Computed values

With PBEsol, we obtain for orthorhombic HfSn2GeO8 (space group Cmmm, #65) a static dielectric constant ε0 of 17.

With PBEsol, we obtain for orthorhombic Be2Cd3STe4 (space group Imm2, #44) (at 4 GPa) (remark: doubtful) a static dielectric constant ε0 of 11.

With PBEsol, we obtain for LiCaCoH6 (space group F-43m) (-1% biaxial strain in the (110) plane) a static dielectric constant ε0 of 11.

Calculations on CaCAs2 (space group R-3m) with PBEsol (remark: doubtful) yield a static dielectric constant ε0 of 22.

With PBEsol, we obtain for orthorhombic BaSi6N8O (space group Imm2, #44) (at 6 GPa) a static dielectric constant ε0 of 13.

Calculations on monoclinic BeZnCdS2Se (space group P2_1, #4) with PBEsol yield a static dielectric constant ε0 of 10.

Calculations on orthorhombic Mg2Cd2ZnTe5 (space group Imm2, #44) with PBEsol (remark: doubtful) yield a static dielectric constant ε0 of 10.

With r2SCAN+D4, we obtain for BaMgCO3F2 (space group P63/m) a static dielectric constant ε0 of 10.